First-principles data

At the HISS level, interstitial H near the interface of pseudomorphic Si0.5Ge0.5 on Si(001) (6.8 Å into the Si from interface 1, bonded to 2 Si at charge +1, bonded to 1 Si at charge -1) (remark: one site in one model; shallow levels aren't counted) shows a most stable defect charge state with the Fermi energy at the valence-band maximum of Si0.5Ge0.5 of 1 e and a q(EF = E_CBM), Si0.5Ge0.5 of -1 e.